Calculated properties

| formula | space group | system | theory | average screening-induced shift of the antimony 3d5/2 level [eV] |
|---|---|---|---|---|
| triclinic W4Sb2Se11 | P1 | element: Sb | r²SCAN | 0.76 |